Calculated properties

orthorhombic UWC2 in Pnma
functional: r2SCAN meta-GGA
energy liberated by reaction with solid H2O: 2.44 eV per molecule

orthorhombic Ni2PtO4 in Imma
functional: r²SCAN+U
highest magnetic moment on any atom: 1.67 μB
μ_0M_s: 0.00 T
energy change from FM to the most stable non-FM ordering: -30.2 meV per magnetic atom

alpha-SnSe
functional: optB86b-vdW
net spin moment: 0.00 μB per atom

monoclinic FeMo2O7 in C2/c
functional: r²SCAN+U
highest magnetic moment on any atom: 3.47 μB
μ_0M_s: 0.00 T
energy change from FM to the most stable non-FM ordering: -1 meV per magnetic atom

orthorhombic OsIr in Pmma
functional: DFT (PBE)
shear modulus μ: 183 GPa
Young's modulus: 473 GPa

rhombohedral Ba2LaTaO6 in R-3
functional: HSE06 hybrid DFT
atomic volume: 16.1 Å^3/atom

ThCCl in C2/m
functional: HSE06+D3
calculated band gap: 0.00 eV

tetragonal H2O in P41212
functional: r2SCAN meta-GGA
formation energy: -1.04 eV atom⁻¹
measured: H2O (ice, P63/mmc): formation enthalpy -292.72 kJ/mol (298 K)

hexagonal KNaSeO3 in P63
functional: DFT (PBE)
atomic volume: 16.8 Å^3/atom

trigonal Mn2Co2PdSb in P-3m1
functional: r2SCAN meta-GGA
atomic volume: 14.1 Å^3/atom

tetragonal LiF·2H2O in I-42d
functional: G0W0 from r²SCAN, before the exciton
calculated G0W0 band gap without excitonic effects: 10.87 eV

KAuO2 in Pmmm
functional: r2SCAN meta-GGA
net spin moment: 0.00 μB per atom

trigonal MnF3 in P312
functional: r²SCAN+U
formation energy: -2.65 eV atom⁻¹
measured: MnF3 (C2/c): formation enthalpy -1071 kJ/mol (298.15 K)

monoclinic (HClO)(BrClO) in P21
functional: r²SCAN+D4
ρ_calc: 2.31 g/cm3
energy relative to the most stable decomposition products: 245 meV/atom

tetragonal Fe3Ir3Ga2 in P-4m2, u: 6.0, double counting: fixed, kelvin: 600
functional: PBEsol+DMFT at 600 K with U = 6 eV and a fixed double counting, paramagnetic
energy gap from paramagnetic DMFT: 0.0 eV
maximum persistent local magnetic moment along one axis in the paramagnetic state (DMFT): 2.7 μB
largest single-axis instantaneous local moment from dynamical mean-field theory: 2.90 μB

monoclinic NbS4 in C2
functional: HSEsol
calculated Eg^dir: 1.71 eV
ρ_calc: 2.92 g/cm3
energy relative to the most stable decomposition products: 8 meV/atom
measured: NbS4 (amorphous): density 3.38 g/cm³ (mechanochemically prepared powder, gas pycnometry)

orthorhombic Na2Se in Pnma
functional: r²SCAN+rVV10
formation energy: -1.23 eV atom⁻¹
measured: Na2Se (Fm-3m): formation enthalpy -343.2 kJ/mol

NiCrF6 in Fm-3m
functional: r²SCAN+U
highest magnetic moment on any atom: 1.75 μB
μ_0M_s: 0.42 T
energy change from FM to the most stable non-FM ordering: 11 meV per magnetic atom

tetragonal Na5Mn24O48 in P4/m
functional: r²SCAN+U
remark: the magnetic order is undecided
highest magnetic moment on any atom: 2.98 μB
μ_0M_s: 1.08 T
magnitude of the spin polarization at the Fermi level: 100 %

trigonal BaZn2As2 in P-3m1
functional: r2SCAN meta-GGA
formation energy: -0.80 eV atom⁻¹

RbCd2Bi2 in P-3m1
functional: r2SCAN meta-GGA
formation energy: -0.23 eV atom⁻¹

Li3TiV2O6 in C2/m
functional: r²SCAN+U
highest magnetic moment on any atom: 1.73 μB
μ_0M_s: 0.00 T
energy change from FM to the most stable non-FM ordering: -92 meV per magnetic atom

Th2Sb in I4/mmm
functional: r2SCAN meta-GGA
bulk modulus B: 83 GPa

Hf3Co2PdSn3 in P-62m
functional: r2SCAN meta-GGA
shear modulus μ: 71 GPa
Young's modulus: 183 GPa

tetragonal Ca4MnS5 in P4/nmm
functional: r2SCAN meta-GGA
ρ_calc: 2.71 g/cm3
cohesive energy: 4.77 eV atom⁻¹

orthorhombic BiF3 in Pnma
functional: derived from G0W0 from HSE06
band gap increase from HSE06 to G0W0: 1.58 eV

tetragonal NaFeSb in P4/nmm
functional: r²SCAN+rVV10
highest magnetic moment on any atom: 3.06 μB
μ_0M_s: 0.00 T
energy change from FM to the most stable non-FM ordering: -227 meV per magnetic atom

zinc-blende BeSe in F-43m
functional: HSE06 hybrid DFT
calculated band gap: 3.48 eV
measured: band gap 4.0 eV

BiSb in R3m
functional: r²SCAN+D4
net spin moment: 0.00 μB per atom

Rb2AgInCl6 double perovskite in Fm-3m
functional: HSEsol
calculated Eg^dir: 2.29 eV
ρ_calc: 3.67 g/cm3
energy relative to the most stable decomposition products: -6 meV/atom

Cs2CrS2 in Ibam
functional: DFT (PBE)
net spin moment: 0.00 μB per atom

trigonal MgAgAu in P3m1
functional: r2SCAN meta-GGA
formation energy: -0.35 eV atom⁻¹